Au3Mn (I4/mmm) by DFT (PBEsol) (remark: not the ground state) -> net moment 1.1 μB per atom